Simulation summary

| Crystal | Symmetry | System | Theory | Remark | Surface energy [J/m2] |
|---|---|---|---|---|---|
| (001)-oriented triclinic silver bismuth arsenide Ag45Bi30As2 surface | P-1 | - | r2SCAN+rVV10 | - | 0.38 |
| (012)-oriented triclinic Hf4Zr3SbO16 surface | P1 | - | r2SCAN | - | 1.34 |
| (111)-oriented orthorhombic rubidium potassium vanadium oxide RbK2VO4 surface | Pnma | - | r2SCAN | - | 0.41 |
| (110)-oriented tetragonal Ru-Pt-Ga compound RuPtGa3 surface | I4mm | - | r2SCAN | - | 0.99 |
| (11-21)-oriented trigonal CaGe4O9 surface | P321 | - | r2SCAN | - | 0.75 |
| (151)-oriented orthorhombic scandium tungsten boride Sc2W5B7 surface | Cmcm | - | r2SCAN | - | 2.83 |
| (10-11)-oriented hexagonal neodymium beryllium aluminum sulfide Nd3BeAlS7 surface | P6_3 | - | r2SCAN | may be polar | 0.64 |
| SnGe25Si14 | P-4 | (121) surface | r2SCAN | may be polar | 1.34 |
| (11-20)-oriented trigonal Ta-Fe-Ir-Al compound TaFeIr2Al2 surface | P-3m1 | - | r2SCAN | - | 2.14 |
| (11-1)-oriented monoclinic hafnium titanate surface | P2/c | - | r2SCAN | - | 1.05 |
| Na2Ca6Mn8Si15H3O42(BO3) | P1 | (1-10) surface | r2SCAN+U | - | 0.83 |
| (13-41)-oriented rhombohedral lithium bismuth niobium oxide Li12BiNb3O16 surface | R3m | - | r2SCAN | - | 0.83 |
| (0001)-oriented rhombohedral indium gallium selenide InGaSe3 surface | R3m | - | r2SCAN+rVV10 | may be polar | 0.20 |
| HfV26 | Im-3m | (211) surface | r2SCAN | - | 2.58 |
| LuAG (LuAG) | - | (100)-oriented surface | r2SCAN | - | 2.00 |
| (001)-oriented tetragonal titanyl sulfate surface | P4/n | - | r2SCAN+U+rVV10 | - | 0.60 |
| (31-2)-oriented monoclinic sodium titanium tantalum nitride NaTi2Ta2N5 surface | C2/m | - | PBEsol | - | 1.27 |
| (001)-oriented tetragonal lanthanum monoxide surface | P4/nmm | - | r2SCAN | - | 0.44 |
| Cu2SiTe2Se | Cmc21 | (110) surface | r2SCAN | - | 0.28 |
| (0001)-oriented trigonal Hf3Pt2CuInGe2 surface | P3m1 | - | r2SCAN | - | 1.60 |
| Sc8C2N3 | C2/m | (001) surface | r2SCAN | - | 1.79 |
| Zr2Ta2W3O2 | I4/mmm | (107) surface | r2SCAN+rVV10 | - | 2.87 |
| (211)-oriented tetragonal Cd2SnSiP4 surface | I-4 | - | r2SCAN | - | 0.81 |
| (001)-oriented monoclinic yttrium bismuth sulfide Y3BiS6 surface | P2_1/m | - | r2SCAN | - | 0.54 |